First-principles data

amorphous In-Ga-Zn oxide (In:Ga:Zn = 3:1:1), In atom (bonded to 6 O; 3.67 Å from the defect) at interstitial H (charge -1; as H on metal; nearest metals In at 1.8 Å, Ga at 1.8 Å, In at 3.1 Å, Ga at 3.1 Å and In at 3.4 Å) by HSE06 on r²SCAN geometries (remark: such values missed their lab check, which had only other elements; a learned potential made the glass; usually not the lowest form at this charge; the sign means little, as η is near 1) -> quadrupole coupling C_Q of ¹¹⁵In 180 MHz
amorphous InGaZnO4 with a low mass density of 4.75 g cm⁻³, In atom (with a share of the trapped electrons; neighbours O at 2.12, 2.14, 2.16 and 2.33 Å; nearest metal In at 2.90 Å; 3.68 Å from the defect) at an O vacancy holding one H (charge -1; as H on metal; the missing O was bonded to 3 In; nearest metals In at 2.0 Å, In at 2.2 Å, In at 2.3 Å, Ga at 3.2 Å and Zn at 3.6 Å) by HSE06 on r²SCAN geometries (remark: such values missed their lab check, which had only other elements; a learned potential made the glass; it may ionize in a larger cell; metals trap two of the electrons, and in HSE06 such forms are almost never as stable as charge +1) -> quadrupole coupling C_Q of ¹¹⁵In 132 MHz, field-gradient asymmetry η 0.70
amorphous mixed oxide of indium, gallium and zinc in the atomic proportions 10:1:1, In atom (bonded to 4 O; to 5 O without the defect; 2.58 Å from the defect) at an O vacancy (charge +2; the missing O was bonded to 3 In; nearest metals In at 2.4 Å, In at 2.6 Å, In at 2.9 Å, In at 2.9 Å and Zn at 3.2 Å) by r²SCAN (remark: such values missed their lab check, which had only other elements; a learned potential made the glass) -> quadrupole coupling C_Q of ¹¹⁵In -317 MHz, field-gradient asymmetry η 0.69
amorphous mixed oxide of indium, gallium and zinc in the atomic proportions 5:1:3, In atom (bonded to 5 O; to 6 O without the defect; 2.62 Å from the defect) at interstitial H (charge -1; as a hydroxyl; nearest metals Zn at 2.4 Å, In at 2.5 Å, In at 2.6 Å, In at 2.9 Å and In at 3.1 Å) by LAK on r²SCAN geometries (remark: such values missed their lab check, which had only other elements; a learned potential made the glass; it may ionize in a larger cell; metals trap two of the electrons, and in HSE06 such forms are almost never as stable as charge +1; includes a lasting rearrangement of the glass) -> quadrupole coupling C_Q of ¹¹⁵In 136 MHz
amorphous In-Zn-O with In:Zn = 5:1, In atom (bonded to 6 O at 2.04 to 2.39 Å), quenched structure 1, no defects by r²SCAN (remark: such values missed their lab check, which had only other elements; a learned potential made the glass; the sign means little, as η is near 1) -> quadrupole coupling C_Q of ¹¹⁵In -227 MHz, field-gradient asymmetry η 0.92
amorphous In-Zn-O with In:Zn = 1:1, In atom (bonded to 5 O; 3.51 Å from the defect) at interstitial H (charge -1; as H on metal; nearest metals Zn at 1.7 Å, Zn at 1.8 Å, In at 2.2 Å, Zn at 3.3 Å and Zn at 3.3 Å) by HSE06 on r²SCAN geometries (remark: such values missed their lab check, which had only other elements; a learned potential made the glass; usually not the lowest form at this charge; includes a lasting rearrangement of the glass) -> quadrupole coupling C_Q of ¹¹⁵In 145 MHz
amorphous mixed oxide of indium, gallium and zinc in the atomic proportions 1:2:1, In atom (with a share of the trapped electrons; neighbours O at 2.09, 2.18, 2.24, 2.33 and 2.39 Å; nearest metal Ga at 2.59 Å; 1.96 Å from the defect) at an O vacancy (charge 0; the missing O was bonded to 1 In, 1 Ga and 1 Zn; nearest metals Ga at 1.6 Å, Zn at 1.8 Å, In at 2.0 Å, Zn at 3.4 Å and Ga at 3.5 Å) by r²SCAN (remark: such values missed their lab check, which had only other elements; a learned potential made the glass) -> quadrupole coupling C_Q of ¹¹⁵In -265 MHz, field-gradient asymmetry η 0.76
amorphous In-Zn-O with In:Zn = 2:1, In atom (bonded to 5 O; 2.61 Å from the defect) at an O vacancy holding one H (charge +1; as H on metal; the missing O was bonded to 4 In; nearest metals In at 2.1 Å, In at 2.2 Å, In at 2.6 Å, In at 3.0 Å and In at 3.5 Å) by HSE06 on r²SCAN geometries (remark: such values missed their lab check, which had only other elements; a learned potential made the glass) -> quadrupole coupling C_Q of ¹¹⁵In 262 MHz
amorphous In-Ga-O with In:Ga = 3:1, In atom (bonded to 5 O; 3.75 Å from the defect) at an O vacancy holding one H (charge +1; as H on metal; the missing O was bonded to 2 In and 1 Ga; nearest metals Ga at 1.8 Å, In at 2.6 Å, In at 2.6 Å, Ga at 2.9 Å and In at 3.6 Å) by LAK on r²SCAN geometries (remark: such values missed their lab check, which had only other elements; a learned potential made the glass; the sign means little, as η is near 1) -> quadrupole coupling C_Q of ¹¹⁵In 325 MHz
amorphous mixed oxide of indium, gallium and zinc in the atomic proportions 4:1:1, In atom (bonded to 6 O at 2.09 to 2.32 Å), quenched structure 2, no defects by HSE06 on r²SCAN geometries (remark: such values missed their lab check, which had only other elements; a learned potential made the glass; the sign means little, as η is near 1) -> quadrupole coupling C_Q of ¹¹⁵In 274 MHz
amorphous In-Ga-Zn oxide (In:Ga:Zn = 2:2:1), In atom (bonded to 6 O; 2.95 Å from the defect) at interstitial H (charge -1; as a hydroxyl; nearest metals Zn at 2.5 Å, In at 2.7 Å, Zn at 2.7 Å, In at 3.0 Å and Ga at 3.1 Å) by r²SCAN (remark: such values missed their lab check, which had only other elements; a learned potential made the glass; metals trap two of the electrons, and in HSE06 such forms are almost never as stable as charge +1) -> quadrupole coupling C_Q of ¹¹⁵In -228 MHz, field-gradient asymmetry η 0.09
amorphous mixed oxide of indium, gallium and zinc in the atomic proportions 1:1:2, In atom (bonded to 6 O; 3.42 Å from the defect) at an O vacancy holding two H (charge 0; as two H on metals; the missing O was bonded to 3 In and 1 Zn; nearest metals In at 2.1 Å, Zn at 2.3 Å, In at 2.5 Å, In at 2.6 Å and Zn at 3.4 Å) by HSE06 on r²SCAN geometries (remark: such values missed their lab check, which had only other elements; a learned potential made the glass; includes a lasting rearrangement of the glass) -> quadrupole coupling C_Q of ¹¹⁵In 181 MHz
amorphous In-Ga-O with In:Ga = 1:2, In atom (bonded to 5 O; 3.48 Å from the defect) at an O vacancy holding one H (charge +1; as H on metal; the missing O was bonded to 2 In and 2 Ga; nearest metals Ga at 1.8 Å, Ga at 2.2 Å, In at 2.3 Å, In at 2.7 Å and Ga at 3.5 Å) by HSE06 on r²SCAN geometries (remark: such values missed their lab check, which had only other elements; a learned potential made the glass; includes a lasting rearrangement of the glass) -> quadrupole coupling C_Q of ¹¹⁵In 405 MHz
amorphous mixed oxide of indium, gallium and zinc in the atomic proportions 5:1:6, In atom (bonded to 6 O; 3.56 Å from the defect) at an O vacancy holding two H (charge 0; as two H on metals; the missing O was bonded to 1 In and 3 Zn; nearest metals Zn at 1.9 Å, Zn at 1.9 Å, In at 2.1 Å, Zn at 2.2 Å and In at 3.6 Å) by r²SCAN (remark: such values missed their lab check, which had only other elements; a learned potential made the glass; the sign means little, as η is near 1) -> quadrupole coupling C_Q of ¹¹⁵In -169 MHz, field-gradient asymmetry η 1
amorphous In2O3, In atom (bonded to 6 O at 2.09 to 2.52 Å), quenched structure 2, no defects by r²SCAN (remark: such values missed their lab check, which had only other elements; a learned potential made the glass) -> quadrupole coupling C_Q of ¹¹⁵In 323 MHz, field-gradient asymmetry η 0.24
amorphous mixed oxide of indium, gallium and zinc in the atomic proportions 2:1:2, In atom (bonded to 5 O at 2.09 to 2.20 Å), quenched structure 3, no defects by r²SCAN (remark: such values missed their lab check, which had only other elements; a learned potential made the glass) -> quadrupole coupling C_Q of ¹¹⁵In 121 MHz, field-gradient asymmetry η 0.88